Simulation summary

[r²SCAN] BaS3 (barium trisulfide) (P-421m): formation energy = -1.28 eV atom⁻¹
[r²SCAN] YTh2C (P-3m1), spin-paired calculation: formation energy = -0.16 eV atom⁻¹
[rev-vdW-DF2] KMgRhF6 (Pna21): formation energy = -2.62 eV atom⁻¹
[r²SCAN] AgCd4P3 (I-4m2): formation energy = -0.02 eV atom⁻¹
[r²SCAN] alpha-tricadmium tellurate: formation energy = -1.31 eV atom⁻¹
[r²SCAN] BaH2SiP4O14 (P-1): formation energy = -2.42 eV atom⁻¹
[r2SCAN+rVV10] Li2Ga2TeSe3 (C2): formation energy = -0.95 eV atom⁻¹
[r²SCAN] Ga2AlP3 (Cmc21): formation energy = -0.59 eV atom⁻¹
[r²SCAN] YZrH6 (Pm-3): formation energy = -0.49 eV atom⁻¹
[r2SCAN+U] elpasolite K2NaVF6: formation energy = -3.19 eV atom⁻¹
[r²SCAN] K3SbSe3S (R3c): formation energy = -1.04 eV atom⁻¹
[r²SCAN] Mg5Ga3Sn (Amm2): formation energy = -0.10 eV atom⁻¹
[GGA-PBEsol] MgAlSiN3 (P21): formation energy = -1.34 eV atom⁻¹
[r²SCAN] Zn2Si5O12 (P1): formation energy = -2.70 eV atom⁻¹
[DFT-LDA] C2H (P-3m1): formation energy = -0.13 eV atom⁻¹
[r²SCAN] NaLiO2 (P63/mmc): formation energy = -1.39 eV atom⁻¹
[GGA-PBEsol] FrBiF6 (R-3): formation energy = -2.21 eV atom⁻¹
[optB86b-vdW] Te2Se (P3m1): formation energy = 0.01 eV atom⁻¹
[r2SCAN+rVV10] AgZn2GaTe4 (Pmn21): formation energy = -0.41 eV atom⁻¹
[r2SCAN+rVV10] ZrIrBi (F-43m): formation energy = -0.78 eV atom⁻¹
[r2SCAN+rVV10] In2TeSe2 (R-3m): formation energy = -0.54 eV atom⁻¹
[HSE] CsNaO (P4/nmm): formation energy = -1.02 eV atom⁻¹
[r2SCAN+rVV10] fluorite cadmium difluoride (Fm-3m): formation energy = -2.53 eV atom⁻¹ [experimental value: formation enthalpy -700.4 kJ/mol (298 K, fluorine bomb calorimetry)]
[r2SCAN+rVV10] RbNa2Bi (Pmmn): formation energy = -0.49 eV atom⁻¹